Simulation summary

When interstitial-type O defect near the boundary of non-crystalline HfO2 on non-crystalline SiO2 (on the a-HfO2 side, 6.0 Å from interface 1, bonds: 2 O at charge +2, 3 Hf at charge -2) is calculated with HISS (remark: one site in one model; a metastable level in HSE06; includes a wider rearrangement of the stack; the defect moves or rebonds away from this site; not converged with the cell's size; its depth differs with its charge; the same calculation in HSE06 missed its lab check), the (+1/-2) charge transition level above the a-HfO2 VBM is 1.95 eV, the (0/-1) charge transition level above the a-HfO2 VBM is 2.24 eV and the (-1/-2) charge transition level above the a-HfO2 VBM is 1.74 eV.
When a-HfO2/a-Al2O3 interface with a nearby oxygen vacancy (depth in a-Al2O3 = 1.9 Å, relative to interface 1) is calculated with HISS (remark: one site in one model; a lower structure may be missing; the same calculation in HSE06 missed its lab check), the (+2/0) charge transition level above the a-HfO2 VBM is 4.54 eV.